adsorbed N atom on CH2CHCH2-precovered Rh(111), CH2CHCH2 precoverage 3.0 × 10¹⁴ cm⁻², slab cell with a surface area of 1.01 nm² by RPBE//rev-vdW-DF2 (remark: the same calculation in rev-vdW-DF2 missed its lab check on clean surfaces) => formation energy referenced to gas-phase NH3 and H2 0.98 eV, change in adsorption energy relative to the clean surface (positive = weaker binding) 0.21 eV
Pt in Fm-3m, free-standing 0.68 nm thick (111) film, 3 atomic layers, with 7.5 O atoms/nm² adsorbed in an ordered layer on the top face, 300 K, current along [10-1] by RPBE on rescaled PBEsol geometries (remark: not checked against measurements) => width-normalised ballistic conductance for a chemical potential shift of -0.2 eV 10.7 G₀/nm, width-normalised ballistic conductance for a chemical potential shift of -0.1 eV 8.42 G₀/nm, width-normalised ballistic conductance for a chemical potential shift of +0.1 eV 9.36 G₀/nm, width-normalised ballistic conductance for a chemical potential shift of +0.2 eV 8.77 G₀/nm
the reaction Al(CH3)3Cl* + TiCl3* → Al(CH3)2Cl* + Ti(CH3)Cl3* on Al-terminated Al3Ti(110) by harmonic transition-state theory on optB88-vdW//rev-vdW-DF2 (remark: the same calculation in rev-vdW-DF2 missed its lab check on barriers; the path's real top is probably higher; only an estimate, as no saddle converged) => log10 k_fwd (s⁻¹ per site, unit coverages) at 200 °C 12.8, log10 k_fwd (s⁻¹ per site, unit coverages) at 300 °C 12.7, log10 k_fwd (s⁻¹ per site, unit coverages) at 400 °C 12.6
a-InGaO (In:Ga = 2:1), O atom (bonded to 4 Ga at 1.90 to 2.15 Å), defect-free quenched configuration #4 by LAK on r²SCAN geometries (remark: such values missed their lab check; a learned potential made the glass) => NQCC C_Q for ¹⁷O 1.43 MHz